Calculated properties

At the PBEsol level, a 2D slab of CrPSe4 shows a magnetic moment of 0.50 μ_B/atom.
At the LDA (VWN) level, cubic manganese selenide (MnSe) (#225) (in the MnS lattice) shows a magnetic moment of 1.98 μ_B/atom.
According to MS2, BiVS4 (P-6m2) (spins ferromagnetic) has a magnetic moment of 0.18 μ_B/atom.
At the PBE level, cubic Rh-Co compound RhCo (#221) shows a magnetic moment of 1.57 μ_B/atom.